Ti3TaWC5 (R3m), neutral Ti vacancy (site 2 of 3), 40-atom cell, from the pure elements | HSE06 hybrid DFT (remark: doubtful: it includes the strain energy of another functional's geometry) | formation energy: 8.0 eV
CaAl4 (I4/mmm, #139), La_{Ca}, 1 in every 9 substituted | AM05 (remark: doubtful: it includes the strain energy of another functional's geometry) | substitution energy: -0.8 eV